Calculated properties

The La(Hf)–Sc(Hf) pair in o-HfO₂ in Pca2₁, No. 29 was studied in HSE06, where its net spin moment (charge -2) equals 0 μB.
Cr(Ti) in GeO₄Ti in P2₁/c, No. 14 was studied in r2SCAN with HSE06 band edges, where its emission width at 300 K (electron capture at charge 0) equals 0.63 eV.